Computed values

Crystal	Space group	System	Method	Remark	Result
ZrSi2(s) formation via ZrCl4(g) + 2 SiH4(g) → ZrSi2(s) + 2 H2(g) + 4 HCl(g)	-	-	optB88-vdW//rev-vdW-DF2	this method missed its lab check, putting depositions too far uphill	electronic reaction energy 3.66 eV; reaction free energy with each gas at 1 bar (200 °C) 1.99 eV; reaction free energy with each gas at 1 bar (300 °C) 1.66 eV; reaction free energy with each gas at 1 bar (400 °C) 1.33 eV
zircon-type HfSiO4	-	P-vacancy pair (P_Si–V_Hf), charge -3, atom: P with 4 O at 1.50 to 1.58 Å, part of the defect	r²SCAN ΔSCF	such values missed their lab check, which had only other elements	core-level P 2p binding-energy shift (relative to P on Si's site at charge +1) -1.72 eV; initial-state part of the P 2p shift (relative to P on Si's site at charge +1) -1.74 eV; final-state (screening) part of the P 2p shift (relative to P on Si's site at charge +1) 0.02 eV
3C-SiC	-	Si self-interstitial, 3C polytype, charge +3, spin 1/2, about C3v symmetry, nucleus: Si with 4 C at 1.81 to 2.01 Å and 1 Si at 2.40 Å, 2.4 Å from the atom with the most spin, mean of 3 alike	DD-PBE0 on HSE06 geometries	the cell is far too small for this state	net spin on the atom (in its Voronoi cell) 0.027 electrons
Cu(110) (clean surface)	-	ordered monolayer of the thiol C10H5F17S (R-SH → RS* + ½ H2, R = 1H,1H,2H,2H-perfluorodecyl), 3.72 molecules per square nanometre, with 2 in the computational cell	optB88-vdW on rev-vdW-DF2 geometries	not checked against measurements; noisy by about 0.05 eV	work function of the uncoated surface 4.76 eV
cubic Sc2O3	-	Al-vacancy pair (Al_Sc–V_O), charge state +2, at the Sc site coordinated by 6 O at 2.08–2.16 Å	r2SCAN meta-GGA	such values missed their lab check	initial-state O 1s binding-energy shift from the perfect crystal (one atom 3.3 Å from the defect's centre) 0.69 eV; initial-state O 1s binding-energy shift from the perfect crystal (one atom 4.4 Å from the defect's centre, the lower in value of 2 sorts there) 0.43 eV; initial-state O 1s binding-energy shift from the perfect crystal (one atom 4.4 Å from the defect's centre, the higher in value of 2 sorts there) 0.68 eV; initial-state O 1s binding-energy shift from the perfect crystal (one atom 4.7 Å from the defect's centre) 0.70 eV; initial-state O 1s binding-energy shift from the perfect crystal (one atom 5.1 Å from the defect's centre) 0.66 eV
bare (0001)-oriented Co	-	band of the Mo-O stretch of O bonded to two Co and Mo (one mode per cell) at the reacting site after the step MoO2Cl2 → MoOCl2* + O*, 0.8 nm² surface cell	DFT (PBEsol)	not checked against measurements; the product may have lower forms	infrared intensity (per cell, field normal to the surface) 0.0 km/mol
diamond cubic Si	Fd-3m	Au on Si's site next to Bi on Si's site, charge +1, spin 3/2, about C3v symmetry, nucleus: Si with 4 Si at 2.35 to 2.36 Å, 5.69 Å from the atom with the most spin, mean of 3 alike	HSE06 hybrid DFT	the ground state is unsure; the isotropic part lacks core polarization	isotropic ²⁹Si hyperfine coupling a -6.96 MHz; axial ²⁹Si hyperfine coupling b (A∥ = a + 2b) -1.86 MHz
ZrN(100) slab, initially bare, with S surface coverage of 19.1 atoms per square nanometre	-	reaction H2S(g) → S(surface) + H2(g), 0.84 nm² supercell	rev-vdW-DF2//r²SCAN+rVV10	not checked against measurements; a rebuilt layer, which a real surface needn't reach; the slab may be too thin	mean reaction energy (from zero up to this coverage) -0.49 eV
adsorbate-free Mo (110) facet	-	C atom (in C4H11NSi; bonded to 2 H, N and C) of reacted SiH3(NEt2) (split into C4H11NSi (on Mo) and 2 × H (on Mo)), adsorption density 0.89 nm⁻²	r²SCAN ΔSCF on r²SCAN+rVV10 geometries	its lab check passed, but had no case like this; other products may be lower	core-level C 1s binding energy (from the Fermi level, calibrated to one measured line) 285.87 eV
amorphous In-Zn oxide (In:Zn = 2:1)	-	O atom (bonded to 2 In and 1 Zn; 3.98 Å from the defect) at interstitial H (charge -1; as a hydroxyl; nearest metals In at 2.4 Å, In at 2.7 Å, In at 2.7 Å, In at 3.3 Å and In at 3.4 Å)	HSE06 on r²SCAN geometries	such values missed their lab check; a learned potential made the glass; it may ionize in a larger cell; metals trap two of the electrons, and in HSE06 such forms are almost never as stable as charge +1	quadrupole coupling C_Q of ¹⁷O 4.90 MHz
Au at the coincidence interface of Mo(110) with bcc Ta(110)	-	substituting on the most compressed Mo site, one solute atom per 0.63 nm², matched at 9:8 surface cells, rotated by 19.5°, Ta strained by 1.1% and 1.1%	r2SCAN meta-GGA	not checked against measurements; an idealized interface, with no sites tried inside the Ta; an atom of the conductor has entered the other material	segregation energy from a substitutional site in bulk Mo (negative if bound) 0.26 eV
H-substituted cubic SrTiO3 (Pm-3m) ([H] = 2.1×10²¹ cm⁻³, 4.17% of O sites)	-	neutral dopants arranged periodically, fixed undoped r2SCAN cell, without spin-orbit interaction	LAK on r²SCAN geometries	not checked against measurements	Fermi level above the conduction band edge (undoped host with as many electrons in rigid bands) 0.214 eV; density of states at the Fermi level (undoped host with as many electrons in rigid bands) 1.7e+22 per eV per cm³